Calculated properties

When ScPtIn (P-62m) is calculated with HSE06, the formation energy per atom is -1.09 eV/atom.

We ran PBEsol on ScAl3N4 (Pm) and found that its mean clamped-ion dielectric constant is 5.271 and its isotropically averaged refractive index n(λ → ∞) is 2.296.

When TaIrSi (F-43m) (-1.5% uniaxial deformation along [111]) is calculated with PET-MAD-S 1.6 (machine-learned potential) (remark: without LO-TO splitting), the top zone-centre optical mode is 314 cm-1.

We ran PBEsol on CsLiMgS2 (I-4m2) and found that its ΘD (elastic) is 272.9 K.

We ran HSE06 on ullmannite-type IrBiSe (in the IrBiS lattice) and found that its calculated Eg is 1.40 eV.

When Cs2NaIrCl6 (P-3m1) is calculated with r2SCAN (remark: doubtful), the electron band mass is 1.56 m₀.

We ran r2SCAN on Ti2SnGeO8 (Cmmm) and found that its reciprocal of the direction-averaged inverse hole effective mass is 1.665 m₀, its Hill-averaged shear modulus GH is 119.8 GPa, its aggregate Young's modulus Y (VRH) is 306.0 GPa, its Poisson's ratio (Voigt–Reuss–Hill average) is 0.277 and its polycrystalline longitudinal sound velocity is 8.463 km s⁻¹.

When Zr3SiSe (Cmcm) is calculated with PBEsol, the mean density of states in a window of roughly ±0.2 eV centred on EF is 0.584 states/eV per atom, the Hill-averaged shear modulus GH is 51.53 GPa, the aggregate Young's modulus Y (VRH) is 136.0 GPa, the Poisson's ratio (Voigt–Reuss–Hill average) is 0.320, the polycrystalline longitudinal sound velocity is 5.566 km s⁻¹ and the transverse elastic wave velocity in the polycrystal is 2.865 km s⁻¹.

We ran r2SCAN on NaLiO (F-43m) and found that its formation energy per atom is -1.53 eV/atom.

When Y2InCu3O6 (C2/m) is calculated with LDA+U (remark: doubtful: it includes the strain energy of another functional's geometry), the ΔE_mix vs. R-3m YCuO2 and R-3m InCuO2 is 27.05 meV/atom.

When Mg2LaAs2 (P-3m1) is calculated with PET-OMAD-S (machine-learned potential), the bulk modulus is 58 GPa.

When NaFeO3 (R-3c) (on the lattice of NaRuO3) is calculated with HSE06 (remark: doubtful: the cell isn't fully relaxed), the magnetic moment is 0.00 μB/atom.

When Rb2PdClF2Br (Amm2) is calculated with GW (G0W0@r²SCAN), the calculated Eg is 4.48 eV.

When Ta3VGa4 (Cm) is calculated with SevenNet-0 (machine-learned potential), the ω_max(Γ) of the simulation cell is 260.8 cm-1.

When SiGe3O8 (P-4) (+2.4% biaxial (001) strain at constant perpendicular cell length) is calculated with rigid-ion Morse (force field) (remark: doubtful), the mean in-plane stress σ∥ (positive = tensile) is 5.494 GPa.

When InAl3PAs3 (Pmm2) (at a pressure of 4 GPa) is calculated with PET-OMat-S (machine-learned potential), the V/N is 22.9 Å³/atom.